Calculated properties

HSE06+D3 run on tetragonal SnF₂ finished: calculated band gap = 4.17 eV
r²SCAN run on Tb6OsPt in P21/m finished: density = 10.24 g/cm³, energy above competing phases = -2 meV/atom, states at Fermi level = 0.96 per eV per atom